Simulation summary

With PBEsol+DMFT, we obtain for HgCoS2 [P63/mmc] a highest long-lived on-site d-electron moment in the paramagnetic (PM) phase of 0.146 μB, a largest instantaneous d-shell moment m_inst of 1.353 μB and a quasiparticle mass enhancement of 1.176.